Q: What does r2SCAN give for MgInGa4 (F-43m)?
A: The interband ε2 (0.5 eV) is 212, the interband ε2 (0.75 eV) is 158, the interband ε2 (1 eV) is 81, the interband ε2 (1.25 eV) is 59, the interband ε2 (1.5 eV) is 39 and the interband ε2 (2 eV) is 18.

Q: What does r2SCAN give for CaAu$_2$Ga (R$\bar{3}$m, rhombohedral)?
A: The interband ε2 (3 eV) is 4.2 and the interband ε2 (5 eV) is 5.7.